Calculated properties

| crystal | case | method | remark | bond length F-Ta (to the surface) [Å] | height above the adsorbate-free surface's top heavy atom [Å] |
|---|---|---|---|---|---|
| uncovered, distorted (100) face of TaN in its cubic phase | F atom (bonded to Ta of the surface; one of 2 alike) of reacted XeF2 (split into Xe (on Ta) and 2 × F (on Ta)), surface coverage 0.65 nm⁻² | r²SCAN+rVV10 | the thin slab distorts; the surface is metastable, as it has a lower form; other products may be lower | 1.92 | 1.4 |